an N dangling bond (backed by two Si) with O in place of the N near the interface of Si3N4 on the polar faces of GaN, 2.5 Å into the amorphous Si3N4 from interface 2, the N face, (000-1), of GaN against Si3N4; HSE06 (remark: one site in one model; its depth differs with its charge; not checked against measurements); energy of the passivation reaction with O2 and N2 molecules as atom reservoirs, Fermi level at the mid-gap of GaN, exothermic < 0 -3.96 eV
substitutional O on the site of a threefold N with three Ga neighbours, near an interface of SiO2 on polar Al0.25Ga0.75N, 1.1 Å from the SiO2/N-face Al0.25Ga0.75N(000-1) interface (interface 2), on the Al0.25Ga0.75N side; HISS (remark: one site in one model; not checked against measurements); energy of the passivation reaction with O2 and N2 molecules as atom reservoirs, Fermi level at the mid-gap of Al0.25Ga0.75N, exothermic < 0 -4.43 eV